Calculated properties

At the DFT-PBEsol level, hexagonal HfTiP [P6̄2m] (+0.5% uniaxial strain along [11-20]) shows an average volume per atom of 15.7 Å^3/atom.
According to DFT-PBEsol, rhombohedral HgZn₅S₄Te₂ [R3] (remark: without LO-TO splitting) has a highest-frequency Γ mode without LO–TO splitting of 316 cm^-1.
In experiments on unstrained Ni3Al (Pm-3m), the density is 7.5 g/cm³. According to DFT-PBEsol, L12 trinickel aluminide (-1% biaxial strain in the (001) plane) has a crystal density of 7.798 g/cm3, a mean nearest-neighbor separation of 2.463 Å, a shortest Al–neighbor distance in the first coordination shell of 2.463 Å, a d_max from Al to its first coordination shell of 2.491 Å and a strain perpendicular to the (001) plane of 1.232 %.
At the rVV10 level, tetragonal C₃H₉In [P4₂/n] shows an effective mass of electrons of 1.38 mₑ.
At the DFT (LDA) level, orthorhombic Ta₂Ni₂GeSi [Pmc2₁] shows a theoretical band gap Eg of 0.00 eV.
At the MS0 level, an isolated sheet of TiSn₃Se₈ (+0.75% uniaxial strain in its plane, at right angles to a shortest lattice vector) shows a conduction band minimum below the vacuum level of 5.74 eV.
According to revTPSS, tetragonal PdPtSi₂ [P4mm] (+0.5% uniaxial strain along [100]) has a DOS within ~0.2 eV of EF of 0.207 states/eV per atom and an average vF of 6.933 10⁵ m/s.
At the revM11 level, monoclinic Rb₂K₂AgAuAs₂ [Pm] (on the lattice of Rb2K2AgAuP2) shows a theoretical smallest valence-to-conduction band gap at the same k-point of 5.910 eV.
At the TM level, rhombohedral RuPt₂AgCu₄ [R3̄m] shows a theoretical band gap Eg of 0.00 eV.
At the DFT-PBEsol level, orthorhombic In₃GaP₄ [Amm2] (+1.5% biaxial strain in the (001) plane) shows an average volume per atom of 24.3 Å^3/atom.
At the DFT (LDA) level, cubic Laves phase PuNi₂ shows a DOS spin polarization near EF of 80.49 % and a maximum local spin moment of 4.435 μB.
At the PET-OMat-S (machine-learned potential) level, cubic Hf₂CoMg [F4̄3m] shows an enthalpy of formation of 0.30 eV/atom.
According to DFT-r2SCAN, trigonal InGaAlP₃ [P3m1] (remark: without LO-TO splitting) has a highest-frequency Γ mode without LO–TO splitting of 438 cm^-1.
According to DFT-r2SCAN, beta-zinc pyrovanadate [C2/m] has an enthalpy of formation of -2.25 eV/atom.
According to DFT-r2SCAN, trigonal GaAlNBi [P3m1] (remark: doubtful) has an average vF of 8.811 10⁵ m/s.
According to PBEsol+DMFT, tetragonal CaCrMnP₂ [I4̄m2] has a largest local d moment surviving at long times in the paramagnet of 1.589 μB and a largest instantaneous d-shell magnetic moment of 2.389 μB.
According to DFT-r2SCAN, trigonal NiAgPd₂Au₂ [P3m1] has a DOS within ~0.2 eV of EF of 0.539 states/eV per atom and a maximum local spin moment of 0.906 μB.
At the MS-B86bl level, trigonal Cd₃HfRh₈ [P3m1] (on the lattice of Mg3HfRh8) shows a DOS within ~0.4 eV of EF of 0.710 states/eV per atom.
According to TM, cubic MnPd₂Ga [Fm3̄m] has an average volume per atom of 14.3 Å^3/atom.
According to DFT-r2SCAN, CdHg4SeTe4 [Imm2] has a crystal density of 7.320 g/cm3, a mean nearest-neighbor separation of 2.772 Å, a lattice parameter along the a axis of 4.593 Å, a unit-cell parameter b of 22.94 Å, a lattice parameter c of 6.476 Å and a mean distance d_avg of the 4 nearest atoms from the Hg site of 2.821 Å.
At the mBEEF level, orthorhombic ScPt₂Pb [Cmcm] (remark: doubtful: it includes the strain energy of another functional's geometry) shows an enthalpy of formation of -0.85 eV/atom.
At the GAM level, Mn23C6 [Fm-3m] (remark: doubtful) shows a DOS within ~0.4 eV of EF of 0.912 states/eV per atom, a DOS spin polarization near EF of 5.07 % and a maximum local spin moment of 2.995 μB.
According to DFT-HSE06, trigonal SrNiPdSi [P3̄m1] (remark: doubtful: it includes the strain energy of another functional's geometry) has an enthalpy of formation of -0.62 eV/atom.
At the DFT-HSE06 level, tetragonal MgScAlTe₄ [I4̄] (+1% uniaxial strain along [110], other dimensions held) (remark: doubtful) shows a directionally averaged hole effective mass (harmonic mean) of 0.920 mₑ.